DFT results

Within DFT (PBEsol), Rb2PdSSe [Imm2] is found to have a minimum optical phonon frequency ω_min at the Γ point (imaginary modes negative) of 55.50 cm^-1, a mean high-frequency relative permittivity of 6.091 and a static refractive index n(0) averaged over directions of 2.468.

SnPbCl4 [P-1] was studied in mBJ, where its harmonic average of the effective mass of holes over crystal directions equals 2.969 m_e.

InGa3P3Sb [Pm] ([010], [100] shear strain component = +4.5%) was studied in HSE06 hybrid DFT, where its average nearest-neighbor distance equals 2.426 angstrom, its minimum first-shell coordination distance d_min of Ga equals 2.355 angstrom and its distance from gallium to the furthest atom in its first coordination sphere equals 2.590 angstrom.

Rb2AuCl [Cmcm] (ε_[010] = -2.4%, uniaxial) was studied in HSE06 hybrid DFT, where its minimum optical phonon frequency ω_min at the Γ point (imaginary modes negative) equals 24.36 cm^-1.